Simulation summary

tetragonal Nb3W4 (I4/mmm, no. 139) | HSE06 hybrid DFT | formation energy: -0.05 eV/atom
tetragonal Au3PdZr2 (P4mm, no. 99) | r2SCAN meta-GGA | formation energy: -0.74 eV/atom
orthorhombic Zn3BeSeTeS2 (Pmm2, no. 25) | r2SCAN+D3(BJ) | formation energy: -0.83 eV/atom
tetragonal HgNiYGe2 (I-4m2, no. 119) | SCAN | formation energy: -0.39 eV/atom
trigonal lithium aluminum disulfide (LiAlS2) (P-3m1, no. 164) | r2SCAN+D3(BJ) | formation energy: -1.50 eV/atom
trigonal Ti3HfC2As2 (P3m1, no. 156) | MACE-MPA-0 (machine-learned potential) | formation energy: -0.91 eV/atom
IrPtAl2 (Cmmm) | MACE-MPA-0 (machine-learned potential) | formation energy: -0.92 eV/atom
tetragonal Ir6WTa (P4/mmm, no. 123) | PET-OMat-S (machine-learned potential) | formation energy: -0.50 eV/atom
orthorhombic Pt5Hf (Cmmm, no. 65) | MACE-MPA-0 (machine-learned potential) | formation energy: -0.76 eV/atom
monoclinic Bi2AsP5S12 (Pm, no. 6) | r2SCAN+D3(BJ) | formation energy: -0.17 eV/atom
tetragonal Ga4InN5 (I-4, no. 82) | PBEsol+D3 (remark: doubtful: it includes the strain energy of another functional's geometry) | formation energy: -0.67 eV/atom
rhombohedral NbWS2Se2 (R3m, no. 160) | rev-vdW-DF2 (remark: doubtful: it includes the strain energy of another functional's geometry) | formation energy: -0.88 eV/atom
rhombohedral potassium azide (KN3) (R-3m, no. 166) | PBEsol+D3(BJ) | formation energy: -0.29 eV/atom; vs measured: KN3 (I4/mcm): formation enthalpy = -0.33 kcal/mol, or -0.00358 eV/atom
hexagonal Au2Ta (P6/mmm, no. 191) | rMS-RPBEl | formation energy: -0.15 eV/atom
tetragonal magnesium germanium nitride (MgGeN2) (I-42d, no. 122) | MACE-MPA-0 (machine-learned potential) | formation energy: -0.62 eV/atom
tetragonal AuTi2 (I4/mcm, no. 140) | DFT-LDA (remark: doubtful: it includes the strain energy of another functional's geometry) | formation energy: -0.14 eV/atom
monoclinic Ag2CsCl2I (P21/m, no. 11) | r2SCAN+SOC | formation energy: -1.12 eV/atom
Hf2SiGeO8 (I-4m2) | r2SCAN meta-GGA | formation energy: -3.12 eV/atom
rhombohedral Lu4Ba3O9 (R3, no. 146) | DFT (PBEsol) | formation energy: -3.27 eV/atom
BaLuF5 (P4/mmm) | DFT-LDA (remark: doubtful: it includes the strain energy of another functional's geometry) | formation energy: -4.25 eV/atom
hR24-tungsten triboride | DFT-LDA | formation energy: -0.33 eV/atom
orthorhombic Cu2Ti (Cmcm, no. 63) | r2SCAN+rVV10 | formation energy: -0.12 eV/atom
trigonal Ca2GeS3 (P-3m1, no. 164) | r2SCAN meta-GGA | formation energy: -1.64 eV/atom
trigonal In3AlO4F4 (P3m1, no. 156) | DFT (PBEsol) | formation energy: -2.16 eV/atom
cubic CaNaSb (F-43m, no. 216) | PET-OMat-S+D3(BJ) (machine-learned potential) | formation energy: -0.75 eV/atom
trigonal In2TaTi3 (P-3m1, no. 164) | WC | formation energy: -0.18 eV/atom
YHf2N3 (P-3m1) | DFT (PBEsol) (remark: doubtful: two programs disagree under PBEsol) | formation energy: -1.91 eV/atom
orthorhombic IrCoTi2La (Cmcm, no. 63) | r2SCAN meta-GGA | formation energy: -0.51 eV/atom
orthorhombic MnAuCsTe2 (Cmme, no. 67) | DFT-LDA (remark: not the ground state; doubtful: it includes the strain energy of another functional's geometry) | formation energy: -0.19 eV/atom
monoclinic Cu2PtLiTi8 (C2/m, no. 12) | DFT (PBEsol) (remark: doubtful: it relaxed to a cell whose proportions differ from the given one's by over 8%) | formation energy: -0.19 eV/atom
HfZr3CN3 (Pm-3m) | DFT-LDA | formation energy: -1.91 eV/atom
tetragonal SnCdSb2 (I-42d, no. 122) | PET-OMAD-S (machine-learned potential) | formation energy: 0.00 eV/atom